Computed values

DFT-r2SCAN run on Sm2Zr2O7 (Fd-3m) finished: single-crystal elastic constant C11 = 309 GPa, single-crystal elastic constant C12 = 112 GPa, single-crystal elastic constant C44 = 95.2 GPa
r2SCAN+rVV10 run on Sr₅Pd₂Bi₅ (C2/m) finished: single-crystal elastic constant C11 = 82.5 GPa, single-crystal elastic constant C12 = 40.3 GPa, single-crystal elastic constant C13 = 24.5 GPa, single-crystal elastic constant C22 = 80.5 GPa, single-crystal elastic constant C23 = 22.8 GPa, single-crystal elastic constant C33 = 64.4 GPa